We ran DFT (r2SCAN) on Co6MgGe6 in Immm and found that its ωp is 3.72 eV, its Fermi velocity vF (rms) is 4.69 ×10⁵ m/s, its electrical resistivity times electron MFP is 18.6 ×10⁻¹⁶ Ω m², its smallest intraband plasma frequency is 1.83 eV, its ħω_p (max) is 5.88 eV and its product of resistivity and electron mean free path along the most favourable axis is 7.84 ×10⁻¹⁶ Ω m².
We ran DFT (r2SCAN) on AlAu4Sc2La in R-3m and found that its ωp is 2.48 eV, its Fermi velocity vF (rms) is 3.20 ×10⁵ m/s, its electrical resistivity times electron MFP is 29.8 ×10⁻¹⁶ Ω m², its smallest intraband plasma frequency is 2.32 eV, its ħω_p (max) is 2.55 eV and its product of resistivity and electron mean free path along the most favourable axis is 27.7 ×10⁻¹⁶ Ω m².